Calculated properties

RPBE//rev-vdW-DF2 predicts that the dissociation of adsorbed NH3 into adsorbed NH2 and H on Ru(0001) at an EtCp precoverage of 1.9 nm⁻² (surface cell area 1.59 nm²) (remark: not checked against measurements) has a reaction energy relative to isolated adsorbed species, without coadsorbate interactions of -0.16 eV.
binary-encounter-Bethe (BEB) theory on Hartree-Fock orbitals with an ωB97M-V threshold gives gaseous La(OH) (name: hydroxolanthanum) (remark: not checked against measurements; its ionization threshold is unsure; Hartree-Fock's electronic state may differ from DFT's) an electron-impact total ionization cross section (TICS) at 8 eV of 3.45 Å², an electron-impact total ionization cross section (TICS) at 10 eV of 5.24 Å², an electron-impact total ionization cross section (TICS) at 12 eV of 6.42 Å², an electron-impact total ionization cross section (TICS) at 15 eV of 7.60 Å², an electron-impact total ionization cross section (TICS) at 20 eV of 8.84 Å² and an electron-impact total ionization cross section (TICS) at 30 eV of 9.70 Å².
r2SCAN+rVV10 gives the 180° DW on (10-10) in wurtzite-type Al0.833Sc0.167N (inversion boundary IDB* with zigzag structure, one sample of random alloy disorder on 216 sites) a cell length a (monodomain) of 3.179 Å and a unit-cell edge c of a single domain of 5.005 Å.
HSE06 on r2SCAN geometries gives an O atom (neighbours Ga at 1.98 Å (which has 5 O), In at 2.11 Å (5 O), In at 2.31 Å (5 O), In at 2.33 Å (4 O); 2.78 Å from the defect) at an O vacancy (charge +1; the missing O was bonded to 2 In and 1 Ga; nearest metals In at 2.0 Å, In at 3.0 Å, Ga at 3.1 Å, Ga at 3.2 Å and Ga at 3.3 Å) in amorphous In-Ga-O with In:Ga = 1:1 (remark: not checked against measurements; a learned potential made the glass; this form is never the stable one in HSE06) a Fermi contact coupling A_iso of ¹⁷O of -76.6 MHz, a smallest-magnitude ¹⁷O A-tensor principal component of -66.0 MHz, a principal value of A(¹⁷O) with the second-largest magnitude of -66.1 MHz and a ¹⁷O hyperfine principal value (largest in magnitude) of -97.9 MHz.
r2SCAN+SOC + Boltzmann transport with a constant mean free path gives β-NbPd3 (Pmmn) (r2SCAN structure, axes c < a < b) (remark: not checked against measurements) a three-axis-averaged transverse orbital Δρ/ρ(0) at Bℓ = 100 T nm (ℓ the mean free path) of 2.4 %, a three-axis-averaged transverse orbital Δρ/ρ(0) at Bℓ = 1000 T nm (ℓ the mean free path) of 88 %, a longitudinal orbital MR ratio [ρ(B) − ρ(0)]/ρ(0) at Bℓ = 100 T nm, three-axis mean of 0.44 % and a longitudinal orbital MR ratio [ρ(B) − ρ(0)]/ρ(0) at Bℓ = 1000 T nm, three-axis mean of 7.5 %.
HSE06-D3(BJ)//r2SCAN+rVV10 with a ωB97M-V cluster correction gives the etch step (*Ge)(*GeH)(*Si)Si(OH) + H2O(g) + H2O(g) → (*GeH)(*Si)Si(OH)2 + *GeH + H2O(g) (H2O breaking the Si-Ge back bond, with a second H2O as the proton's relay) on Si0.5Ge0.5(100)-2×1 with one H saturating the dangling bond of each dimer atom (attack on the 2.40 Å bond of Si, initial distances to O, Si, Ge and Ge of 1.66, 2.36, 2.40 and 2.47 Å respectively, 1.22 nm² slab cell) (remark: r2SCAN+rVV10 missed its lab check on barriers; one random arrangement of the alloy) an Ea (from the adsorbed state) of 1.70 eV, an energy of the transition state with respect to the infinitely separated reactants of 0.83 eV and a backward barrier from the surface-bound products of 1.43 eV.
r2SCAN+rVV10 predicts that a wurtzite Al0.67Sc0.33N(0001) capacitor with short-circuited Al(111) electrodes (8 cation planes thick, ordered alloy with zigzag chains of the rarer cation, fcc Al strained to fit the film, abrupt single-domain model, with 1/3 F added for each outermost cation at its top interface, polarized toward the top interface, planes counted from the interface that the polarization points away from) (remark: not checked against measurements; an electrode reconstructed) has an out-of-plane polar off-centering of cations relative to anions in cation plane 1 of 0.48 Å, an out-of-plane polar off-centering of cations relative to anions in cation plane 2 of 0.50 Å, an out-of-plane polar off-centering of cations relative to anions in cation plane 3 of 0.50 Å, an out-of-plane polar off-centering of cations relative to anions in cation plane 4 of 0.50 Å, an out-of-plane polar off-centering of cations relative to anions in cation plane 5 of 0.50 Å and an out-of-plane polar off-centering of cations relative to anions in cation plane 6 of 0.48 Å.
PBEsol + Boltzmann transport with a constant mean free path predicts that BaMg2Ge2 (I4/mmm) (r²SCAN geometry) (remark: the same calculation in r2SCAN missed its lab check; the mean Hall coefficient's sign depends on the scattering that is assumed) has an ordinary RH (B ∥ a, B → 0, 295 K) of -9.95 ×10⁻¹⁰ m³/C, a low-field ordinary Hall coefficient RH at 295 K for B ∥ c of 3.90 ×10⁻¹⁰ m³/C and an orientationally averaged weak-field ordinary Hall coefficient at 295 K of -5.33 ×10⁻¹⁰ m³/C.
HSE06 on r2SCAN+rVV10 geometries predicts that layered hexagonal (held flat) GaN with Y on 33.3% of the cation sites (clamped to the wurtzite phase's (0001) plane at -2% biaxial strain, one quasi-random Ga32Y16N48 cell) (remark: not checked against measurements) has an energy referenced to the wurtzite film of 391.5 meV per formula unit.
PBE0-D3(BJ)//ωB97X-D3(BJ) predicts that the gas-phase ion-pair formation e⁻ + ZrCpCl2 → ZrCl2⁺ + Cp⁻ + e⁻ (remark: not checked against measurements) has an Eth (thermochemical, 0 K) of 10.20 eV.
transition-state theory on r2SCAN+rVV10 gives a lone Cu adatom on the Mg-alloyed W(110) surface, with Mg in 25% of top-layer sites (remark: not checked against measurements; the added element's arrangement is assumed) a surface-diffusion hop rate per path, lowest-barrier direction, 25 °C of 0.030 s⁻¹, a surface-diffusion hop rate per path, lowest-barrier direction, 100 °C of 21 s⁻¹, a surface-diffusion hop rate per path, lowest-barrier direction, 250 °C of 35000 s⁻¹ and a surface-diffusion hop rate per path, lowest-barrier direction, 400 °C of 2.2e+06 s⁻¹.
HSE gives O-deficient site (V_O) with added H close to the a-SiO2/a-InGaZnO4 interface (2.2 Å into the a-InGaZnO4 from interface 2) (remark: one site in one model; shallow levels aren't counted; the passivant doesn't stay bonded at the defect; includes a wider rearrangement of the stack) a lowest-formation-energy charge state across the whole amorphous InGaZnO4 band gap of 3 e.
harmonic transition-state theory on RPBE//rev-vdW-DF2 gives the breakup of surface-bound SiH3 into surface-bound SiH2 and H fragments on (021)-oriented, Si-terminated C49 TiSi2 (crystal axes chosen so that a < c < b) a base-10 logarithm of the forward reaction rate constant in s⁻¹ at 200 °C of 7.4, a base-10 logarithm of the forward reaction rate constant in s⁻¹ at 300 °C of 8.4, a base-10 logarithm of the forward reaction rate constant in s⁻¹ at 400 °C of 9.1 and a common logarithm of the rate constant of the back reaction in s⁻¹ per site, at 300 °C and unit coverages of 8.7.
r2SCAN-D4//ωB97X-D3(BJ) predicts that the gas-phase dissociative ionization e⁻ + RuMeF → RuMe + F⁺ + 2 e⁻ (remark: not checked against measurements) has an Eth (thermochemical, 0 K) of 22.23 eV.
r2SCAN+rVV10 predicts that one W atom on free-standing monolayer GaSe with one Se vacancy in the upper face (where it lands from above) has a QB(W) of 0.43 e, a m_Hirshfeld(W) of 1.81 μ_B, a total spin magnetic moment of 2 μ_B, a nearest-neighbour W–Ga distance of 2.48 Å and a nearest-neighbour W–Se distance of 2.73 Å.
r²SCAN predicts that the nitrogen interstitial (N_i) in IGZO (InGaZnO4) (P2/m) (Ga and Zn arranged in rows, defect of C1 symmetry in the +3 charge state) (remark: further local modes may be missing) has a mean N–O distance (defect N to 2 O neighbours) of 1.265 Å and a net spin magnetic moment of 0 μ_B.
r2SCAN on r2SCAN+rVV10 geometries gives a surface Si atom (bonded to 4 O, and to N of the adsorbate; 1.5 Å below the adsorbate-free surface's top heavy atom) beside intact adsorbed NEt3 on dried amorphous SiO2, with strained, exposed Si and 1.4 free OH per nm² (coverage 0.69 per nm²) (remark: one small patch, and a learned potential made the glass; the surface is metastable, as it has a lower form) a Si Bader charge (ground state) of 3.19 e and a Bader charge on Si in the core-hole state, including the charge of the hole of 3.21 e.
ωB97M-V//ωB97X-D3(BJ) predicts that I⁻ formation from gaseous SiClBrI by electron-induced ion-pair dissociation, leaving SiClBr⁺ (remark: not checked against measurements) has an Eth (thermochemical, 0 K) of 7.73 eV.
r2SCAN + Boltzmann transport with a constant mean free path predicts that tungsten diarsenide (WAs2) (C2/m) (relaxed using the r2SCAN functional, b the shortest axis and a the longest) (remark: this method missed its lab check; the bands' parts of the mean Hall coefficient nearly cancel, so unequal scattering could change even its sign; so anisotropic that a polycrystal's value can lie far from the mean) has a 295 K Hall concentration (unsigned, from the mean Hall coefficient) of 4.64 ×10²² cm⁻³ and a Hall mobility per nm of mean free path at 295 K of 0.573 cm²/(V s).
GGA-PBEsol gives Al6 cluster on Ti(0001) (without surface reaction) (remark: the same calculation in r2SCAN+rVV10 missed its lab check; a larger cell may hold a lower, longer shape; rests on an intact structure that is metastable against reacting with the surface; the program warned about an electronic state; the slab's magnetism may be an artefact) an energy of the heaped or upright form less the flat-lying form of 0.44 eV.
rev-vdW-DF2 gives the surface reaction SiI4* → SiI3* + I* on the Ni-terminated δ-Ni2Si(100) surface (axes b < a < c) (remark: not checked against measurements) a reaction energy relative to isolated adsorbed species, without coadsorbate interactions of -2.16 eV.
r2SCAN+rVV10 predicts that tetragonal (P42/nmc) Hf0.25Zr0.75O2 with Ce on 6.25% of the cation sites (stress-free, one quasi-random Zr23Hf7Ce2O64 cell) has an average Born effective charge of Ce of 5.39 e, an average Born effective charge of Zr of 5.46 e, an average Born effective charge of Hf of 5.37 e and an average Born effective charge of O of -2.72 e.
rev-vdW-DF2//r2SCAN+rVV10 gives the reaction NH3(g) → N(surface) + 3/2 H2(g) on Ir(111) slab, initially bare, with N surface coverage of 15.7 atoms per square nanometre (0.76 nm² surface cell) (remark: r2SCAN+rVV10 missed its lab check; a rebuilt layer, which a real surface needn't reach) a mean differential reaction energy over the range from zero to this coverage of 1.54 eV.
HSE predicts that W-site Sb in free-standing 2H-WSe2 single layer (remark: such sites, shapes and spins missed their lab check) has a shortest Sb–Se bond length, charge state +1 of 2.67 Å, a Bader net charge on antimony in charge state +1 of 1.19 e, a M_tot (spin only, q = 0) of 1 μ_B, a shortest Sb–Se bond length, charge state 0 of 2.64 Å, a Bader net charge on antimony in charge state 0 of 1.14 e and a M_tot (spin only, q = -1) of 0.0 μ_B.